Simulation summary

Q: What does HSE06+D3(BJ)//r2SCAN+rVV10 give for a single Na adatom on diamond(111), with one H on each top C atom (remark: the same calculation in r2SCAN+rVV10 missed its lab check on metal adatoms)?
A: The E_ads (vs. isolated atom, negative = bound) is -0.295 eV.

Q: What does r2SCAN+rVV10 give for an individual Zn adatom on a bare (-111)-oriented monoclinic HfO2 substrate (remark: this method missed its lab check on metal adatoms)?
A: The E_ads (vs. isolated atom, negative = bound) is -0.536 eV.

Q: What does PBEsol give for a single Y adatom on Pt(111) (remark: the same calculation in r2SCAN+rVV10 missed its lab check on metal adatoms)?
A: The E_ads (vs. isolated atom, negative = bound) is -7.575 eV.

Q: What does PBEsol give for a single Co adatom on Al(111) with Co in a quarter of its top layer (remark: the same calculation in r2SCAN+rVV10 missed its lab check on metal adatoms; a lower site may have been missed; the adatom is metastable, as it's lower once it enters or rearranges the surface; the adatom is partly embedded, or the surface buckles under it; probably depends on the cell's size; the clean slab's structure differs between functionals; the added element's arrangement is assumed)?
A: The E_ads (vs. isolated atom, negative = bound) is -6.837 eV.